{"compound": "chalcopyrite silver gallium sulfide", "method": "GLLB-SC", "hole mass (harmonic mean over directions) [m_e]": 0.547}
{"compound": "intermetallic FeRuIr4", "space_group": "P2/m", "method": "DFT (r2SCAN)", "density of states within about 0.2 eV of the Fermi level [states/eV per atom]": 0.969, "spin polarisation near the Fermi level [%]": 15.79, "largest spin moment on one atom [μB]": 3.081}
{"compound": "intermetallic Ru2Ir9Co", "space_group": "P4/mmm", "system": "+1% biaxial strain in the (100) plane", "method": "DFT (r2SCAN)", "density of states within about 0.4 eV of the Fermi level [states/eV per atom]": 0.914, "spin polarisation near the Fermi level [%]": -2.61}
{"compound": "CoRh2Se2O2", "space_group": "Imma", "method": "r2SCAN+rVV10", "density of states within about 0.4 eV of the Fermi level [states/eV per atom]": 0.441}
{"compound": "intermetallic RuCo", "space_group": "Pmma", "system": "on the lattice of RuIr", "method": "DFT (r2SCAN)", "density of states within about 0.2 eV of the Fermi level [states/eV per atom]": 1.266, "mean Fermi velocity [10⁵ m/s]": 2.740, "spin polarisation near the Fermi level [%]": -12.58, "largest spin moment on one atom [μB]": 1.961}
{"compound": "NiAs-type niobium monosulfide", "space_group": "P63/mmc", "method": "hybrid DFT (HSE06)", "density of states within about 0.2 eV of the Fermi level [states/eV per atom]": 0.531, "mean Fermi velocity [10⁵ m/s]": 6.712}
{"compound": "cesium potassium molybdenum bromide Cs2KMoBr6", "space_group": "Fm-3m", "method": "PBEsol+DMFT", "largest lasting moment of a d shell in the paramagnet [μB]": 2.859, "largest instantaneous moment of a d shell [μB]": 3.056}
{"compound": "lithium iridium tin oxide LiIrSn2O6", "space_group": "R3", "method": "hybrid DFT (HSE06)", "lowest optical phonon at the zone centre (negative if imaginary) [cm⁻¹]": 152.3}